Simulation summary

- NbSiC2 (P3m1), -2.4% biaxial strain in the (0001) plane: PBE average DOS within approximately ±0.2 eV of the Fermi level 0.285 states/eV per atom, strain energy per atom 17.03 meV per atom, average in-plane stress (tensile positive) -9.275 GPa